Calculated properties

r²SCAN+rVV10 run on HCl/a-HfO2 (coverage 10.0 nm⁻², clean starting surface), removal of one surface atom as HfCl4(g), 1.20 nm² cell (remark: not checked against measurements; a rebuilt layer, which a real surface needn't reach; an upper bound; one patch of a glass that a learned potential made) finished: E_rem, lowest value among the sites found, any ligands sourced from the surface = 2.14 eV
r²SCAN+rVV10 run on silicon (100) surface in the 2×1 reconstruction with one chlorine atom at each end of every dimer, etch step (*Si)2(*SiCl)SnCl + Cl2(g) → (*Si)2SnCl2 + *SiCl2 (Cl2 breaking the Sn-Si dimer bond; Sn in place of the reacting Si atom), 1.18 nm² cell (remark: its k-points omit Γ, so the gap may be too wide) finished: slab valence band maximum (VBM) including surface states, relative to vacuum, before reaction = -6.24 eV, vacuum-referenced lowest unoccupied eigenvalue of the slab prior to the step = -4.77 eV